Simulation summary

We ran PBEsol on rescaled r2SCAN geometries on brittle cleavage along a (111) sheet of Sn solutes occupying Cu lattice sites in Cu [Fm-3m] (Sn coverage of the plane 18.09 atoms nm⁻² or 1 per primitive 1×1 cell, no net cell charge, cleavage through a 2.06 Å interlayer gap) (remark: the same calculation in r2SCAN missed its lab check) and found that its change in relaxed cleavage energy per tin atom (energy of segregation from the crystal to the cleaved surface, negative means embrittlement) is -0.62 eV and its relative shift of the relaxed separation work from the pure-crystal value is -54.8 %.